{"formula": "CuRuO₃", "sg": "Pmmm", "xc": "r²SCAN", "ΔH_f [eV atom⁻¹]": -0.82}
{"formula": "La₃AgO₅", "sg": "Pnma", "xc": "r²SCAN", "ΔH_f [eV atom⁻¹]": -3.07}